Calculated properties

stannous fluoride (SnF2) (space group No. 225), (111) face, d_slab = 10.0 Å by PBEsol -> EA 2.70 eV
indium(I) chloride (InCl), isolated sheet by PBE -> EA 2.46 eV
Al2NP(11-20) surface (space group No. 156), d_slab = 5.2 Å by LDA -> EA 4.09 eV
o-hafnium oxide(010) surface (space group No. 29), d_slab = 10.0 Å by revPBE -> EA 3.41 eV; vs measured: HfO2 (phase not stated): electron affinity 2.7 eV
NaAgClBr(11-20) surface (space group No. 160), d_slab = 8.3 Å by PBE -> EA 3.30 eV
ZnSiSb2(11-20) surface (space group No. 160), d_slab = 4.3 Å by PBEsol -> EA 4.40 eV
Mg4H2O5 (space group No. 164), isolated sheet, 1L nanosheet by r2SCAN+rVV10 -> EA 0.59 eV
orthorhombic copper germanium selenide(100) surface, d_slab = 4.0 Å by r2SCAN -> EA 4.08 eV
CuPt-ordered In2PAs(11-20) surface (space group No. 160), d_slab = 6.3 Å by PBE -> EA 4.45 eV
MoS2, sheet by HSE06 -> EA 4.16 eV
lautite (CuAsS), (010) face, d_slab = 5.7 Å by LDA -> EA 4.18 eV
TiSSe (space group No. 186), isolated sheet, 1L nanosheet by LDA -> EA 5.99 eV